Computed values

pristine Ir(111) slab, band of the bend of CH bonded to two C and Pt (mixed with the bend of CH bonded to two C and Ir; the 4th highest in wavenumber of 4 such; one mode per cell) at the reacting site after the step Pt(MeCp)Me3 → Pt(MeCp)Me2* + Me*, 1.0 nm² cell
functional: r2SCAN+rVV10
remark: other bonds also changed, which the equation doesn't show; the product may have lower forms
share of the named motion in the band: 44 %

β-Si3N4(0001) with 6.0 NH2 and 6.0 NH per nm², band of the rock of NH2 bonded to Si (mixed with the Si-N stretch of NH2 bonded to Si; motion of the slab's own bonds; the lower in wavenumber of 2 such; one mode per cell) at the reacting site after the step N-H* + N-Hf(NH2)3* → (N)2Hf(NH2)2* + NH3 (earlier: HfCl4 binds at N-H and loses Cl as HCl, then NH3 replaces the grafted group's Cl with NH2, releasing HCl (three times)), 1.5 nm² cell
functional: r2SCAN+rVV10
remark: the product may have lower forms; less sure, as it couples to atoms that were held
share of the named motion in the band: 43 %

pristine Ru(0001) slab, band of the skeletal bend at Ru bonded to C and 9 Ru (mixed with the skeletal bend at CH2 bonded to C and three Ru; antisymmetric Ru-C stretch of CH2 bonded to C and three Ru; 2 modes per cell) at the reacting site after the step ZnEt* → Zn* + Et* (earlier: ZnEt2 dissociates at its bond to Et), 1.0 nm² cell
functional: r2SCAN+rVV10
remark: the product may have lower forms
share of the named motion in the band: 38 %

a-InGaZnO$_4$ terminated by OH at an areal density of 6.9 nm⁻², band of the In-O stretch of OH bonded to Ga and In (mixed with the skeletal bend at OH bonded to Ga and In; skeletal bend at Mo bonded to Cl and four O; one mode per cell) at the reacting site before the step O-MoO2Cl* + H2O → O-MoO2(OH)* + HCl (earlier: MoO2Cl2 binds at O-H and loses Cl as HCl), 1.2 nm² cell
functional: r2SCAN+rVV10
remark: one small patch, and a learned potential made the glass; less sure, as it couples to atoms that were held
share of the named motion in the band: 49 %